First-principles data

CdSe<sub>2</sub> [No. 58] / r²SCAN+rVV10 / shear modulus 17 GPa / Young's modulus 46.6 GPa
Sc<sub>4</sub>ZrP<sub>5</sub> [No. 194] / GGA-PBEsol / bulk modulus 112 GPa
Tl<sub>4</sub>CdTe<sub>3</sub> [No. 140] / r²SCANh / energy of formation -0.37 eV/atom
RbRhTe<sub>2</sub> [No. 194] / r²SCAN+rVV10 / density 6.30 g/cm³ / energy above competing phases 12 meV/atom / cohesive energy 3.61 eV/atom
BS [No. 12] / optB86b-vdW / density 2.53 g/cm³ / energy above competing phases -65 meV/atom
ordered Ba<sub>0.5</sub>Sr<sub>0.5</sub>Te [No. 166] / r²SCAN with the gap of HSE06, with independent particles / film's extinction coefficient k at 248 nm 1.21 / film's refractive index n at 248 nm 2.77
Cu<sub>2</sub>In<sub>9</sub>O<sub>2</sub>N<sub>6</sub> [No. 119], (103) facet / r2SCAN meta-GGA / surface energy 1.01 J/m2
SrNiC2 [P41], temperature: 600, bands: hse06, carriers: electrons, doping: 19 / phonons at Γ and the response to a field (r²SCAN) / static permittivity, as AMSET was given it 15.3 / polar phonon's effective energy 28 meV
TlMg<sub>2</sub>SbO<sub>6</sub> [No. 146] / r²SCAN+rVV10 / net moment 0.00 μB/atom
AlTeBr [No. 61] / r2SCAN meta-GGA / mean electron mass 0.84 m_e
Sr<sub>2</sub>IrIn<sub>2</sub>As<sub>3</sub> [No. 187], (20-21) facet / r2SCAN meta-GGA / surface energy 0.81 J/m2
Cu<sub>2</sub>Se [No. 29], (103) facet / r²SCAN+rVV10 (remark: perhaps lowered by a distortion) / surface energy 0.60 J/m2
CuTaO3 [R-3c] / r²SCAN+U / shear modulus 85.7 GPa / Young's modulus 228 GPa
La<sub>6</sub>Al<sub>14</sub>Sn<sub>20</sub>Sb<sub>19</sub> [No. 164] / r2SCAN meta-GGA / net moment 0.00 μB/atom
LiPd2 [R-3m] / a learned potential, harmonic, on a structure that the potential relaxed and DFT didn't / lowest optical phonon at Γ (negative if imaginary) by a learned potential 70 cm⁻¹ / highest phonon at Γ without the LO shift by a learned potential 429 cm⁻¹ / lowest phonon among the waves that double the cell (negative if imaginary) by a learned potential 33 cm⁻¹ / most imaginary phonon (negative, or 0 if there is none) by a learned potential 0 cm⁻¹ / top of the phonon spectrum by a learned potential 452 cm⁻¹ / mean phonon frequency by a learned potential 210 cm⁻¹
Eu<sub>2</sub>FeH<sub>6</sub> [No. 225] / HSE06 hybrid DFT / calculated least direct gap 2.20 eV